DFT results

r2SCAN gives Mg3AgZn2 in Cmmm a Mg–Zn nearest-neighbor distance of 2.82 Å and a Mg–Ag nearest-neighbor distance of 2.84 Å.